First-principles data

At the r2SCAN level, Y₂HfO₅ (P-1, No. 2) shows a crystallographic density Dx of 6.53 g cm⁻³ and a cohesive energy per atom of 7.40 eV/atom.